Calculations on Si at the (114)[1-10] Σ9 STGB of fcc Rh (0.82 solute atoms per nm²) with RPBE (remark: the same calculation in r2SCAN missed its lab check) yield a strongest-binding-site segregation energy, relative to the most stable site in bulk Rh (negative if bound) of -0.40 eV.

With r²SCAN, we obtain for P diffusion along the coincidence interface of Rh(111) with Al-terminated α-Al2O3(0001) (matched at 3:1 surface cells, rotated by 30°, Al2O3 strained by -2.2% and -2.2%) (remark: this method missed its lab check; an idealized interface; the cell's two interfaces act on each other across the thin layer) a segregation energy relative to the most stable site in bulk Rh (negative = favourable) of -0.85 eV.

Calculations on F diffusion along the coincidence interface of Rh(111) with β-Si3N4(0001) (matched at 25:3 surface cells, rotated by 30°, Si3N4 strained by 2% and 2%) with r²SCAN (remark: this method missed its lab check; an idealized interface; metastable, as the host can rebuild around the defect) yield a segregation energy relative to the most stable site in bulk Rh (negative = favourable) of -3.27 eV.

Calculations on In diffusion along the Rh(111)/Ti-terminated TiN(111) coincidence interface (matched at 16:13 surface cells, rotated by 13.9°, TiN strained by -0.4% and -0.4%) with PBEsol (remark: the same calculation in r2SCAN missed its lab check; an idealized interface; metastable, as the host can rebuild around the defect) yield a segregation energy relative to the most stable site in bulk Rh (negative = favourable) of -0.26 eV.

With PBEsol, we obtain for Ru diffusion along the coincidence interface of Rh(111) with O-terminated α-quartz SiO2(0001) (matched at 13:4 surface cells, rotated by 13.9°, SiO2 strained by -1.5% and -1.5%) (remark: the same calculation in r2SCAN missed its lab check; an idealized interface; not relaxed in its magnetic state) a segregation energy relative to the most stable site in bulk Rh (negative = favourable) of -0.43 eV.